Simulation summary

With r²SCAN+rVV10, we obtain for HfZr₂O [C2/c] a formation energy of -1.53 eV per atom.
Calculations on ZrTaC₂ [R3̄m] with r2SCAN yield a formation energy of -0.90 eV per atom.